Computed values

Within r2SCAN with HSE06 band edges, copper-site carbon (C_Cu) in cuprite (Cu2O) (remark: spin-orbit coupling matters here, and is left out) is found to have a (+/-) level relative to the valence band maximum of 0.58 eV and a (+/-) level's depth below the conduction band minimum of 1.45 eV.

Within DD-r2SCAN, Si on C's site next to interstitial O in 4H-SiC (P63mc) (in its lowest form at each charge) (remark: its two charges lie on unlike sites or axes; not checked against measurements) is found to have a (2+/0) level relative to the valence band maximum of 1.47 eV, a linear pressure coefficient of ε(+2/0) − E_VBM of 18 meV/GPa and a pressure derivative of the (+2/0) level depth below the conduction-band minimum of -15 meV/GPa.

Ca on As's site in α-As2Te3 (C2/m) (on the 4i site with 3 Te neighbours at a mean 2.67 Å) was studied in r2SCAN+rVV10 with HSE06 band edges (remark: spin-orbit coupling matters here, and is left out; a charge may not be stable; this method missed its lab check), where its (+/-) level relative to the valence band maximum equals 0.04 eV and its (+/-) level's depth below the conduction band minimum equals 0.72 eV.

Within dielectric-dependent range-separated hybrid r2SCAN, Cl on N's site beside Cl on N's site in free-standing monolayer h-BN (remark: the same atoms are lower as another defect; an unsure charge correction; such values missed their lab check) is found to have a (2+/+) level relative to the valence band maximum of 0.81 eV and a vacuum-referenced (+2/+1) charge transition level of -7.04 eV.

Within hybrid DFT (HSE06), aluminum-site platinum (Pt_Al) in corundum (Al2O3) (net spin 1 μB at charge +2 and 0 μB at charge +1) is found to have a (2+/+) level relative to the valence band maximum of 0.10 eV and a (2+/+) level's depth below the conduction band minimum of 8.01 eV.

Molybdenum-site gold (Au_Mo) in α-MoO3 was studied in G0W0@r2SCAN + r2SCAN+rVV10 relaxation energies (remark: spin-orbit coupling matters here, and is left out; less sure for a partly filled d or f shell; a charge may not be stable; the carriers may be the host's own; the host's gap is unsure; not converged with the cell's size; not checked against measurements), where its (3-/4-) level relative to the valence band maximum equals 3.11 eV.

Indium-site palladium (Pd_In) in ZB InP (net spin 2 μB at charge +1 and 3 μB at charge 0) was studied in HISS (remark: the same atoms are lower as another defect; the spin is unsure; this method missed its lab check), where its (+/0) level relative to the valence band maximum equals 0.08 eV and its (+/0) level's depth below the conduction band minimum equals 1.65 eV.

Within DD-r2SCAN, gallium-site bismuth (Bi_Ga) in zincblende AsGa (in its lowest form at each charge) is found to have a (2+/+) level relative to the valence band maximum of 0.24 eV, a linear pressure coefficient of ε(+2/+1) − E_VBM of 5 meV/GPa and a pressure derivative of the (+2/+1) level depth below the conduction-band minimum of 108 meV/GPa.

Au on Si's site next to C on Si's site in diamond cubic Si (Fd-3m) (in its lowest form at each charge) was studied in DD-r2SCAN, where its (+/0) level relative to the valence band maximum equals 0.24 eV, its linear pressure coefficient of ε(+1/0) − E_VBM equals -1 meV/GPa and its pressure derivative of the (+1/0) level depth below the conduction-band minimum equals -16 meV/GPa.

Within G0W0@r2SCAN + r2SCAN relaxation energies, a palladium interstitial defect (Pd_i) in hexagonal GeO2 (remark: a lower state may be missing; less sure for a partly filled d or f shell; the host's gap may be too narrow; not converged with the cell's size; not checked against measurements) is found to have a (+/0) level relative to the valence band maximum of 4.62 eV.

Mg on Zn's site next to a vacancy of O in wurtzite ZnO (P63mc) (net spin 0 μB at charge +2 and 1 μB at charge +1) was studied in DFT (r2SCAN) (remark: one charge is never the lowest (negative U); the pair isn't bound at some charges; this method missed its lab check), where its (2+/+) level relative to the valence band maximum equals 1.11 eV and its (2+/+) level's depth below the conduction band minimum equals 0.15 eV.

an extra yttrium atom in organosilicate glass (SiCOH) with one methyl group per three Si (mean over cells' lowest sites) was studied in r2SCAN+rVV10 on r2SCAN geometries (remark: not checked against measurements; the glass is a bond-switching model), where its (2+/+) level relative to the valence band maximum equals 1.81 eV and its (+/0) level relative to the valence band maximum equals 4.59 eV.

Within G0W0@r2SCAN + r2SCAN relaxation energies, interstitial C in MgZn7Se8 (F-43m) (an ordered alloy) (remark: a lower state may be missing; the host's gap may be too narrow; not converged with the cell's size; not checked against measurements) is found to have a (2+/+) level relative to the valence band maximum of 0.77 eV.

Within DD-r2SCAN, the carbon–vacancy complex (C_N–V_O) in sinoite (N2OSi2) (in its lowest form at each charge) (remark: not checked against measurements) is found to have a (+/0) level relative to the valence band maximum of 2.65 eV, a linear pressure coefficient of ε(+1/0) − E_VBM of -83 meV/GPa and a pressure derivative of the (+1/0) level depth below the conduction-band minimum of 146 meV/GPa.

Within HISS, the magnesium–vacancy complex (Mg_Ga–V_Ga) in beta-Ga2O3 (on the Ga site with 4 O neighbours at a mean 1.84 Å and the Ga site with 4 O neighbours at a mean 1.84 Å, net spin 2 μB at charge +2 and 1 μB at charge +1) (remark: the same atoms are lower as another defect; this method missed its lab check) is found to have a (2+/+) level relative to the valence band maximum of 1.21 eV and a (2+/+) level's depth below the conduction band minimum of 4.18 eV.

an extra Ir atom in phosphosilicate glass with one P to eight Si (mean over cells' lowest sites) was studied in DFT (r2SCAN) (remark: not checked against measurements; the glass is a bond-switching model; inside a band), where its (3+/2+) level relative to the valence band maximum equals -0.54 eV.

Within r2SCAN with HSE06 band edges, aluminum-site iridium (Ir_Al) in Al5O12Y3 garnet (on the 16a site with 6 O neighbours at a mean 1.92 Å) (remark: spin-orbit coupling matters here, and is left out; less sure for a partly filled d or f shell; the host's gap may be too narrow) is found to have a (2+/+) level relative to the valence band maximum of 1.61 eV, a (2+/+) level's depth below the conduction band minimum of 4.64 eV, a (+/0) level relative to the valence band maximum of 2.71 eV and a (+/0) level's depth below the conduction band minimum of 3.55 eV.

an Sn atom inserted into amorphous Ta2O5 (mean over cells' lowest sites) was studied in PBEsol on r2SCAN geometries (remark: not checked against measurements; a learned potential made the glass), where its (4+/2+) level relative to the valence band maximum equals 1.27 eV.

Within r2SCAN with HSE06 band edges, a cobalt interstitial defect (Co_i) in fluorite CaF2 (remark: a lower state may be missing; less sure for a partly filled d or f shell; an unsure finite-size correction; the carriers may be the host's own; a charge may not be stable; the host's gap may be too narrow) is found to have a (3+/2+) level relative to the valence band maximum of 0.60 eV and a (3+/2+) level's depth below the conduction band minimum of 8.85 eV.

Within DD-RSH-CAM, titanium-site platinum (Pt_Ti) in tetragonal O3PbTi (remark: spin-orbit coupling matters here, and is left out; less sure for a partly filled d or f shell) is found to have a (+/0) level relative to the valence band maximum of 0.65 eV, a (+/0) level's depth below the conduction band minimum of 3.21 eV, a (0/2-) level relative to the valence band maximum of 1.73 eV, a (0/2-) level's depth below the conduction band minimum of 2.13 eV, a (2-/4-) level relative to the valence band maximum of 2.37 eV and a (2-/4-) level's depth below the conduction band minimum of 1.49 eV.

an extra Ru atom in amorphous HfO2 (mean over cells' lowest sites) was studied in DFT (r2SCAN) (remark: not checked against measurements; a learned potential made the glass), where its (2+/0) level relative to the valence band maximum equals 2.46 eV.

Hafnium-site zirconium (Zr_Hf) in ferroelectric orthorhombic HfO2 (net spin 0 μB at charge 0 and 1 μB at charge -1) was studied in DFT (r2SCAN) (remark: the host itself traps this carrier about as well; this method missed its lab check), where its (0/-) level relative to the valence band maximum equals 4.81 eV and its (0/-) level's depth below the conduction band minimum equals 0.13 eV.

a single Ge interstitial in silicon-rich amorphous SiN:H with 13% H content (mean over cells' lowest sites) was studied in PBEsol on r2SCAN geometries (remark: not checked against measurements; the glass is a bond-switching model; a charge between them is left out, as it didn't stay on the guest; inside a band), where its (4+/2+) level relative to the valence band maximum equals -0.67 eV.

Within r2SCAN+rVV10 on r2SCAN geometries, an interstitial W impurity in hydrogenated silicon nitride dielectric (amorphous SiN:H, [H] = 20 at.%) (mean over cells' lowest sites) (remark: not checked against measurements; the glass is a bond-switching model) is found to have a (2+/+) level relative to the valence band maximum of 0.64 eV and a (+/0) level relative to the valence band maximum of 1.57 eV.

Aluminum-site cobalt (Co_Al) in rhombohedral AlLaO3 (R-3c) (net spin 1 μB at charge +1 and 0 μB at charge 0) was studied in HISS (remark: this method missed its lab check), where its (+/0) level relative to the valence band maximum equals 1.12 eV and its (+/0) level's depth below the conduction band minimum equals 5.04 eV.

Within hybrid DFT (HSE06), gallium-site gold (Au_Ga) in ordered Ga0.125Al0.875N (Cm) (an ordered alloy) (remark: spin-orbit coupling matters here, and is left out; less sure for a partly filled d or f shell; the host's gap may be too narrow) is found to have a (+/0) level relative to the valence band maximum of 1.16 eV, a (+/0) level's depth below the conduction band minimum of 4.07 eV, a (0/-) level relative to the valence band maximum of 2.00 eV, a (0/-) level's depth below the conduction band minimum of 3.23 eV, a (-/2-) level relative to the valence band maximum of 2.62 eV and a (-/2-) level's depth below the conduction band minimum of 2.61 eV.

Pd on In's site in InAlP2 (P-4m2) was studied in r2SCAN with HSE06 band edges (remark: less sure for a partly filled d or f shell), where its (+/0) level relative to the valence band maximum equals 0.43 eV, its (+/0) level's depth below the conduction band minimum equals 1.84 eV, its (0/-) level relative to the valence band maximum equals 0.98 eV, its (0/-) level's depth below the conduction band minimum equals 1.29 eV, its (-/2-) level relative to the valence band maximum equals 1.61 eV and its (-/2-) level's depth below the conduction band minimum equals 0.66 eV.

Hafnium-site cobalt (Co_Hf) in ordered Hf0.5Zr0.5O2 (P-1) (an ordered alloy) was studied in r2SCAN with HSE06 band edges (remark: less sure for a partly filled d or f shell; a lower state may be missing; the host's gap may be too narrow; this method missed its lab check), where its (2+/+) level relative to the valence band maximum equals 0.54 eV and its (2+/+) level's depth below the conduction band minimum equals 4.84 eV.

Within hybrid DFT (HSE06), Er on B's site in zinc-blende BP (remark: not converged with the cell's size; 4f levels left out) is found to have a (+/0) level relative to the valence band maximum of 0.29 eV and a (+/0) level's depth below the conduction band minimum of 1.67 eV.

Within DFT (r2SCAN), interstitial oxygen in amorphous In2O3 (at a site where it rests at charge 0 as a peroxide ion, with O bonded to In at 2.12 Å, In at 2.20 Å, and O bonded to In at 2.17 Å, In at 2.21 Å) (remark: a learned potential made the glass; not checked against measurements, and a related check on crystals missed; one site in one model; includes a lasting rearrangement of the glass) is found to have a (0/2-) level relative to the valence band maximum of 0.29 eV.

Within DFT (r2SCAN), titanium-site nickel (Ni_Ti) in anatase (O2Ti) (net spin 1 μB at charge -1 and 2 μB at charge -2) (remark: this method missed its lab check) is found to have a (-/2-) level relative to the valence band maximum of 1.29 eV and a (-/2-) level's depth below the conduction band minimum of 1.23 eV.

Within hybrid DFT (HSE06), Ca on Y's site next to N on O's site in cubic Y2O3 (Ia-3) (in its lowest form at each charge) (remark: its two charges lie on unlike sites or axes; not checked against measurements) is found to have a (+/-) level relative to the valence band maximum of 2.16 eV, a linear pressure coefficient of ε(+1/-1) − E_VBM of 6 meV/GPa and a pressure derivative of the (+1/-1) level depth below the conduction-band minimum of 23 meV/GPa.